## Mg3GeSe4 (I-42m, No. 121)
r²SCAN+rVV10 results
formation energy per atom: -1.02 eV atom⁻¹

## Co4N (Pm-3m), +1.6% biaxial strain in the (001) plane
r2SCAN results
total magnetic moment per atom: 1.36 Bohr magnetons per atom

## BiAuSrBa (F-43m, No. 216)
TM results
reciprocal of the direction-averaged inverse hole effective mass: 0.181 m_e

## Zn5Be3S8 (P3m1, No. 156)
r2SCAN results
remark: without LO-TO splitting
maximum zone-center phonon frequency (no LO-TO splitting): 630 cm-1

## PtSn2Se6 (P-3m1, No. 164)
LDA results
remark: doubtful: it relaxed to a cell whose proportions differ from the given one's by over 8%
volume per atom: 22.6 Å3/atom

## Tl3Ca3SeS2Cl3 (Cm, No. 8), uniaxial strain ε = -2% along [100]
rVV10 results
remark: without LO-TO splitting
maximum zone-center phonon frequency (no LO-TO splitting): 248 cm-1

## ordered Hf0.5Zr0.5SeTe (P-3m1, No. 164), (0001) plane strained biaxially by +1%, remaining dimensions unchanged
LDA results
computed energy gap: 0.00 eV

## CdYCsSe3 (Cmcm, No. 63)
PBEsol results
remark: without LO-TO splitting
maximum zone-center phonon frequency (no LO-TO splitting): 214 cm-1

## Ir3Hf (Pm-3m, No. 221), strained +0.75% in shear between [001] and [110]
HSE06 results
remark: without LO-TO splitting
maximum zone-center phonon frequency (no LO-TO splitting): 180 cm-1

## AlB3N4 (P-43m, No. 215), at 8 gigapascals
GFN1-xTB (tight binding) results
computed energy gap: 5.56 eV

## Y2La2Ge2O (I4/mmm, No. 139)
r2SCAN results
volume per atom: 24.4 Å3/atom

## ordered AlP0.4Sb0.4As0.2 (P1, No. 1)
PBEsol results
empirical Vickers hardness estimate: 5.554 GPa
aggregate compressional wave velocity VP: 5.756 km s⁻¹
vt (polycrystal): 3.216 km s⁻¹
Debye characteristic temperature from elastic data: 369.2 K

## TaTi3Mo4 (Pmm2)
PET-OMAD-S (machine-learned potential) results
formation energy per atom: 0.00 eV atom⁻¹

## YVO4 (I41/amd), +1.5% shear strain between [001] and [100]
r2SCAN results
total energy per atom referenced to zero strain: 0.460 meV atom⁻¹
tangential stress: 0.739 GPa

## CuScTe2 (P-421m, No. 113)
GAM results
reciprocal of the direction-averaged inverse hole effective mass: 0.343 m_e
modulus of rigidity (Hill average): 10.02 GPa
VRH Young's modulus: 27.50 GPa
C11: 56.11 GPa
C12: 28.55 GPa

## ordered Hg0.25Mg0.75S0.5Te0.5 (P3m1, No. 156)
r2SCAN results
electron effective mass: 0.17 m_e